compound & case & theory & remark & Al-I bond length in the transition state (breaking bond) [Å] & magnitude of the TS imaginary frequency with the slab atoms held fixed [1/cm] & q_Bader(ads) at the TS [e] & ZPE(TS) − ZPE(reactant state) [eV] \\
\hline
splitting of surface-bound AlI3 into surface-bound AlI2 and I on the Al/Rh-terminated (110) face of RhAl already carrying 15.8 adsorbed rhodium atoms per square nanometer & periodic surface cell of 1.01 square nanometres & rev-vdW-DF2 & the surface itself rearranges & 4.05 & 37 & 1.12 & -0.01 \\
Al(N(CH3)2)2I* → Al(N(CH3)2)2* + I* on the Al/Cu-terminated η2-CuAl(001) surface (axis setting b < c < a) & - & rev-vdW-DF2 & - & 3.52 & 28 & -0.65 & -0.03 \\